Calculated properties

When Ca2Y2O5 [No. 2] is calculated with r²SCAN, the calculated density is 4.06 g/cm³ and the cohesive energy is 6.43 eV/atom.
When Mn3C6N8S3 [P-6] is calculated with r2SCAN+U+rVV10 (remark: the magnetic order is undecided), the magnetization M is 0.2 Bohr magnetons per atom.
When SrScRhS4 [No. 11] is calculated with r²SCAN, the formation energy per atom is -1.7 eV/atom.
We ran r2SCAN+rVV10 on α-AgVO3 and found that its formation energy per atom is -1.9 eV/atom.
When Ag3PdGaO4 [P21/m] is calculated with r²SCAN, the formation energy per atom is -0.8 eV/atom.
When MgZnBe4N4 [P2/m] (element: Zn) is calculated with a learned potential, harmonic, on a structure that the potential relaxed and DFT didn't, the minimum optical mode frequency at Γ from a machine-learning force field (MLFF, imaginary modes negative) is 146 1/cm, the ML-potential frequency of the top Gamma-point phonon excluding the LO shift is 895 1/cm, the lowest vibrational wavenumber among modes that double the unit cell (machine-learned force field, negative when imaginary) is 106 1/cm, the largest imaginary phonon frequency from a machine-learning potential (given as negative, 0 if none) is 0 1/cm, the highest phonon frequency from a machine-learned interatomic potential is 1018 1/cm and the MLIP-predicted mean phonon wavenumber is 541 1/cm.
When ScGaAl2O6 [No. 8] is calculated with AFQMC on the volume (with the RPA's size correction), the AFQMC bulk modulus is 168 GPa, the volume from auxiliary-field quantum Monte Carlo is 10.57 A^3/atom and the relative AFQMC correction to the equilibrium volume is 0.4 %.
When TiFeAl [No. 63] is calculated with r²SCAN, the bulk modulus B_0 is 129 GPa.
We ran r²SCAN on TcMn2Fe [No. 47] and found that its volume is 14 A^3/atom.
We ran r2SCAN+rVV10 on Cr2Mo2Te5 [No. 2] and found that its calculated density is 7.00 g/cm³, its energy relative to competing phases is 20 meV per atom, its cohesive energy is 3.91 eV/atom and its density of states at the Fermi level is 0.35 per eV per atom.
When CuZn2FeTe4 [No. 121] is calculated with r2SCAN+rVV10, the bulk modulus B_0 is 54 GPa.
When Ag2TeO2 [No. 14] is calculated with r2SCAN+rVV10, the magnetization M is 0.0 Bohr magnetons per atom.
We ran r2SCAN+rVV10 on RuIrTaSe6 [No. 8] and found that its volume is 20 A^3/atom.
We ran DD-r2SCANH on CaB2O4 [No. 4] and found that its theoretical band gap is 10.3 eV.
When CsAgFeCrV2O9 [No. 11] is calculated with HSE06, the theoretical band gap is 2.9 eV.
We ran r²SCAN on BaSO4 [No. 121] and found that its calculated density is 3.88 g/cm³ and its cohesive energy is 5.13 eV/atom. In the lab, BaSO4 (Pnma) shows a cohesive energy of 2929 kJ/mol (298 K, enthalpy of atomisation at 298.15 K). In the lab, BaSO4 (rhombic, Pnma) shows a density of 4.5 g/cm³.